{"compound": "Fe₃Ge/Ge(001) interface", "method": "r²SCAN with HSE06 band edges", "electron barrier [eV]": 0.55, "hole barrier [eV]": 0.11}
{"compound": "cubic LaB₆(111)/hexagonal Si₃N₄(101̄0)", "method": "r²SCAN+rVV10 with HSE06 band edges", "remark": "this method failed a lab check: a barrier's change between two metals on one substrate", "electron barrier [eV]": 3.56, "hole barrier [eV]": 2.24}
{"compound": "Fm-3m YH2(111) on P42/mnm FeF2(110)", "method": "r²SCAN+rVV10 with HSE06 band edges", "remark": "this method failed a lab check: a barrier's change between two metals on one substrate", "electron barrier [eV]": 1.47, "hole barrier [eV]": 2.24}
{"compound": "Pd(001)/MgWO₄(010) interface", "method": "r²SCAN+rVV10 with HSE06 band edges", "electron barrier [eV]": 1.37}
{"compound": "cubic YSb(100)/hexagonal WSe₂(0001)", "method": "r²SCAN+rVV10 with HSE06 band edges", "remark": "this method failed a lab check: a barrier's change between two metals on one substrate", "electron barrier [eV]": 0.30, "hole barrier [eV]": 1.11}
{"compound": "PdAs₂/3C-SiC(110) interface", "method": "r²SCAN with HSE06 band edges", "remark": "this method failed its lab check", "electron barrier [eV]": 0.70, "hole barrier [eV]": 1.52}
{"compound": "monolayer HfS2 on ZrTe2", "method": "r²SCAN+rVV10 with HSE06 band edges", "remark": "this method failed a lab check: a barrier's change between two contacts, against spectra", "electron barrier [eV]": 0.293, "hole barrier [eV]": 1.76}
{"compound": "4H-SiC/a-Sm₀.₆Lu₀.₄O₁.₀₉N₀.₂₇ interface", "method": "r²SCAN with hybrid band edges", "remark": "a learned potential made the glass; this method failed a lab check: barrier for electrons; 4f levels left out", "electron barrier [eV]": -0.177}
{"compound": "pyrite-type PdSb₂(110)/tetragonal AgInS₂(101)", "method": "r²SCAN+rVV10 with HSE06 band edges", "remark": "this method failed a lab check: a barrier's change between two metals on one substrate", "electron barrier [eV]": 0.36, "hole barrier [eV]": 1.10}
{"compound": "C49-TiSi2 on 4H-SiC(000-1)", "method": "r²SCAN with HSE06 band edges", "remark": "this method failed its lab check", "electron barrier [eV]": 0.62, "hole barrier [eV]": 2.52}
{"compound": "cubic ZrN(100)/hexagonal BeO(112̄0)", "method": "r²SCAN+rVV10 with HSE06 band edges", "remark": "this method failed a lab check: a barrier's change between two metals on one substrate", "electron barrier [eV]": 4.55, "hole barrier [eV]": 5.04}
{"compound": "rock-salt NdTe(100)/hexagonal CdSe(101̄0)", "method": "r²SCAN+rVV10 with HSE06 band edges", "remark": "this method failed a lab check: a barrier's change between two metals on one substrate; 4f levels left out", "electron barrier [eV]": -0.05, "hole barrier [eV]": 1.51}
{"compound": "C₄₉-TiSi₂/Si(111) interface, with Sb segregation", "method": "r²SCAN with HSE06 band edges", "remark": "this method failed its lab check", "electron barrier [eV]": 0.36, "hole barrier [eV]": 0.76}
{"compound": "fcc Cu(111)/orthorhombic Ca₃GeO(121)", "method": "r²SCAN+rVV10 with HSE06 band edges", "remark": "this method failed a lab check: a barrier's change between two metals on one substrate", "electron barrier [eV]": 0.98, "hole barrier [eV]": -0.37}
{"compound": "monoclinic Pt₃Si(110)/X₁-La₂SiO₅(010)", "method": "r²SCAN+rVV10 with HSE06 band edges", "remark": "this method failed a lab check: a barrier's change between two metals on one substrate", "electron barrier [eV]": 3.24, "hole barrier [eV]": 3.00}
{"compound": "rhombohedral Zr₃O(101̄1)/orthorhombic LaScO₃(100)", "method": "r²SCAN+rVV10 with HSE06 band edges", "remark": "this method failed a lab check: a barrier's change between two metals on one substrate", "electron barrier [eV]": 1.51, "hole barrier [eV]": 4.33}